Simulation summary

* bare Ru(0001), ordered monolayer of the carboxylic acid C7H6O2 (R-COOH → RCOO* + ½ H2, R = phenyl), 4.54 molecules per nm², 2 per cell: rev-vdW-DF2 (remark: this kind of calculation missed its lab check; such tilts were far too large) mean tilt angle θ of the tails relative to the surface normal 8.5 degrees